Computed values

In<sub>3</sub>Se in #74 | r²SCAN+rVV10 | E<sub>form</sub> -0.26 eV atom⁻¹
W<sub>2</sub>NCl<sub>9</sub> in #14 | r²SCAN+rVV10 | E<sub>form</sub> -1.07 eV atom⁻¹
EuSnI4 in P2/m | r²SCAN+rVV10 | E<sub>form</sub> -1.18 eV atom⁻¹
Sn<sub>4</sub>Pd<sub>3</sub>TiLa<sub>2</sub> in #115 | DFT (r2SCAN) | E<sub>form</sub> -0.78 eV atom⁻¹
Y<sub>6</sub>Sb<sub>3</sub>TeSe<sub>2</sub> in #12 | r²SCAN+rVV10 | E<sub>form</sub> -1.65 eV atom⁻¹
Pt3Si in C2/m | DFT (r2SCAN) | E<sub>form</sub> -0.53 eV atom⁻¹; vs observed: Pt3Si (phase not stated): formation enthalpy -210.9 kJ/mol
BaMg2CrN4 in Pmn21 | DFT (r2SCAN) | E<sub>form</sub> -0.86 eV atom⁻¹
orthorhombic copper metagermanate | r²SCAN+U+rVV10 | E<sub>form</sub> -1.45 eV atom⁻¹
Dy<sub>2</sub>NdK<sub>3</sub>Se<sub>6</sub> in #12 | r²SCAN+rVV10 | E<sub>form</sub> -2.05 eV atom⁻¹
C18H12N6 in P-1 | r²SCAN+rVV10 | E<sub>form</sub> 0.06 eV atom⁻¹
Ta2RhB2 in P4/mbm | DFT (r2SCAN) | E<sub>form</sub> -0.72 eV atom⁻¹
Ba2Pt4GeAs3 in P-4m2 | DFT (r2SCAN) | E<sub>form</sub> -0.82 eV atom⁻¹